{"compound": "amorphous SiO₂ structure of typical density obtained via bond-switching moves", "system": "one CO molecule, at the migration bottleneck of one glass model, inside a ring with 7 Si and 7 O members, centred 2.36 Å from the nearest atom before gas insertion, tightest contact 2.57 Å from guest C to host O", "method": "r²SCAN+rVV10", "remark": "the glass is a bond-switching model", "distance covered in the barrier-crossing hop [Å]": 6.8, "maximum net displacement of a glass atom in the jump over the barrier [Å]": 0.2, "single-jump Ea from the less stable side (coarser settings) [eV]": 0.49, "diffusion barrier of that individual hop from its more stable site, with coarser settings [eV]": 0.71}
{"compound": "organosilicate glass (SiCOH) with two methyl groups to three Si (modelled as Si27C18O45H54)", "system": "one H2O molecule, at one cell's bottleneck, centred 2.37 Å from the nearest atom of the undisturbed glass, closest contact H to H 2.08 Å", "method": "r²SCAN+rVV10", "remark": "the glass is a bond-switching model; a lower path may be missing", "distance covered in the barrier-crossing hop [Å]": 1.6, "maximum net displacement of a glass atom in the jump over the barrier [Å]": 0.6, "single-jump Ea from the less stable side (coarser settings) [eV]": 0.01, "diffusion barrier of that individual hop from its more stable site, with coarser settings [eV]": 0.03}
{"compound": "PSG with a 1:8 P:Si atomic ratio (modeled as Si₃₂P₄O₇₄)", "system": "one H2 molecule, diffusion bottleneck of a single cell, in an Si9P1O10 ring, centered 2.13 Å from the closest atom of the guest-free glass, closest contact d(H–O) = 2.35 Å", "method": "r²SCAN+rVV10", "remark": "the glass is a bond-switching model", "distance covered in the barrier-crossing hop [Å]": 3.8, "maximum net displacement of a glass atom in the jump over the barrier [Å]": 0.1, "single-jump Ea from the less stable side (coarser settings) [eV]": 0.22, "diffusion barrier of that individual hop from its more stable site, with coarser settings [eV]": 0.39}